Simulation summary

r2SCAN meta-GGA predicts that a neutral sulfur vacancy in BaFeO$_8$S$_2$ (#147) (36-atom supercell) (remark: doubtful) has a net spin moment of the cell of 12 μB and a largest spin moment on one atom of 3.236 μB.
r²SCAN+D3(BJ) predicts that an antimony-for-mercury substitution in CsHgLiTe$_2$ (#119) (site fraction 1/5) has a net spin moment of the cell of 1 μB and a largest spin moment on one atom of 0.171 μB.
vdW-DF-C09 predicts that Mo substituting for Si in beta-Y2Si2O7 (C2/m) (1 in 6) has a net spin moment of the cell of 2 μB and a largest spin moment on one atom of 1.434 μB.
DFT (PBEsol) predicts that a sulfur-for-chlorine substitution in Br$_2$ClHK$_4$ (#10) (site fraction 1/4) has a net spin moment of the cell of 1 μB.
MVS gives a niobium-for-vanadium substitution in MgO$_3$V (#63) (site fraction 1/8) a net spin moment of the cell of 8.014 μB and a largest spin moment on one atom of 1.079 μB.
r2SCAN meta-GGA predicts that a neutral Pt-on-Mn antisite in MnPt4Pd3 (I4/mmm) (32-atom cell) (remark: doubtful) has a net spin moment of the cell of 20.98 μB.
r²SCAN+rVV10 predicts that a lead-for-scandium substitution (site 3 of 3) in Al$_3$InN$_7$Sc$_3$ (#8) (site fraction 1/9) has a net spin moment of the cell of 1 μB and a largest spin moment on one atom of 0.188 μB.
DFT (PBEsol) gives the neutral zirconium self-interstitial in CuF$_{11}$NaZr$_2$ (#2) (30-atom supercell) a net spin moment of the cell of 0.000 μB and a largest spin moment on one atom of 0.000 μB.
r²SCAN+D3(BJ) gives a rhodium-for-niobium substitution in B-niobia (site fraction 1/8) a net spin moment of the cell of 2 μB and a largest spin moment on one atom of 0.761 μB.
DFT (PBEsol) gives a cobalt-for-nickel substitution (site 3 of 3) in CrNi$_7$ (#187) (site fraction 1/21) (remark: doubtful) a net spin moment of the cell of 8.142 μB.
BLYP predicts that a tin-for-phosphorus substitution in Sr$_2$P$_2$O$_7$ (strontium diphosphate) (#12) (25% Sn substitution) has a net spin moment of the cell of 1 μB and a largest spin moment on one atom of 0.174 μB.
DFT (PBEsol) gives a tin-for-bismuth substitution in Bi$_2$MnNiO$_6$ (#14) (site fraction 1/8) a net spin moment of the cell of 19 μB and a largest spin moment on one atom of 2.533 μB.
r²SCAN+rVV10 gives a chromium-for-copper substitution in a sheet of CuGeO$_3$ (copper metagermanate) (site fraction 1/6) a net spin moment of the cell of 7 μB.
MS1 gives a zirconium-for-platinum substitution in L12 CrPt$_3$ (#221) (site fraction 1/24) (remark: doubtful) a net spin moment of the cell of 24.08 μB.
PBEsol+D3(BJ) gives a neutral Al vacancy in LiAlSe2 (I-42d) (32-atom cell) a net spin moment of the cell of 1 μB and a largest spin moment on one atom of 0.603 μB.
r²SCAN+D3(BJ) gives Zr substituting for V in TiVCl6 (C2/m) (1 in 4) a net spin moment of the cell of 1 μB and a largest spin moment on one atom of 2.270 μB.
HSE06 hybrid DFT predicts that Cr substituting for Ru in L12 NbRu3 (Pm-3m) (1 in 24) (remark: doubtful) has a net spin moment of the cell of 0.518 μB.
DFT-LDA gives a neutral tantalum antisite on the lithium site in AlIrLiTa (#216) (32-atom supercell) (remark: doubtful) a net spin moment of the cell of 0.027 μB.
r²SCAN+rVV10 gives a nickel-for-silver substitution in AgCu$_2$PS$_4$ (#31) (site fraction 1/4) a net spin moment of the cell of 1 μB and a largest spin moment on one atom of 0.846 μB.
mBEEF gives an indium-for-cobalt substitution in defect chalcopyrite cobalt thiogallate (12.5% In substitution) a net spin moment of the cell of 20 μB and a largest spin moment on one atom of 2.411 μB.
DFT (PBEsol) predicts that a gold-for-copper substitution in CuMg$_5$O$_6$ (#12) (site fraction 1/4) (remark: doubtful: a missing or small moment may come from starting with too little spin, or none) has a net spin moment of the cell of 2 μB.
DFT (PBEsol) gives an antimony-for-selenium substitution in S$_2$SeTeZn$_4$ (#82) (site fraction 1/5) a net spin moment of the cell of 0.946 μB and a largest spin moment on one atom of 0.195 μB.
DFT (PBEsol) gives a barium-for-tungsten substitution in tungstenite (tungsten disulphide) (#194) (site fraction 1/8) (remark: doubtful: the moment doesn't fit the electron count, so bands are partly filled on this k-mesh) a net spin moment of the cell of 0.511 μB and a largest spin moment on one atom of 0.094 μB.
r2SCAN meta-GGA gives the neutral oxygen self-interstitial in IrO$_6$RuSr (#149) (27-atom supercell) (remark: doubtful) a net spin moment of the cell of 3 μB and a largest spin moment on one atom of 1.484 μB.